Calculated properties

compound  symmetry  theory  surface energy per unit area [J/m^2]
Bi2BeS4 (11-1)  P21/c  r2SCAN meta-GGA  0.29